Ca₃Lu₃Ni₁₆Ge₇ (R3m)
functional: r2SCAN
ΔH_f: -0.47 eV per atom

Pr₃AsO₆ (Cmc2₁)
functional: r2SCAN
density ρ: 6.00 g/cc
formation energy with respect to competing phases: 48 meV atom⁻¹

AlSiCN (P3m1)
functional: r2SCAN+rVV10
volume: 10.4 Å³/atom

Mg3AsN (Ibca)
functional: r2SCAN
ΔH_f: -0.65 eV per atom

ThRh₂As (Pnma)
functional: r2SCAN+rVV10
volume: 18.3 Å³/atom

SiTe₂ (R3)
functional: a fit to the RPA's screening (on r2SCAN's bands)
inverse range of the dielectric screening: 1.10 Å⁻¹

LuAu₃Sc₂O₆(101̄0) surface (P6₃/mcm)
functional: r2SCAN
surface energy γ: 1.08 J m⁻²

RbSc₂Hf₄B₁₀O₂ (P3m1)
functional: r2SCAN
density ρ: 8.27 g/cc
formation energy with respect to competing phases: 99 meV atom⁻¹
cohesive energy: 6.72 eV per atom
DOS at the Fermi level: 0.17 per eV per atom

Sc₅ZrN₄(013) surface (F222)
functional: r2SCAN+rVV10
vacuum work function: 2.84 eV

SrSmCuS₃(100) surface (Pnma)
functional: r2SCAN
surface energy γ: 0.76 J m⁻²

Sr₄Sb₂O (I4mm), Hᵢ center
functional: r2SCAN, against HSE06's band edges
defect donor level below the conduction band edge: 0.97 eV
defect acceptor level above the valence band edge: 0.60 eV
deepest defect transition level, from the nearer of the VBM and CBM: 0.60 eV
E_f(H_i⁺, E_F = E_VBM): 0.79 eV

Zr4NbN5 (I4/mmm)
functional: r2SCAN
volume: 11.8 Å³/atom

Pr₃Sm₂Ge₃(101) surface (P4/m)
functional: r2SCAN
vacuum work function: 2.92 eV

La₄IrCd₆Sn₆ (Im3̄m)
functional: r2SCAN
shear modulus G: 43 GPa
E: 105 GPa

Cs₄SnTe₂Se₂ (Pnma)
functional: HSE06
calculated VBM–CBM gap: 2.48 eV

Ac6WO12 (R-3)
functional: r2SCAN+rVV10
net magnetization: 0.00 μ_B/atom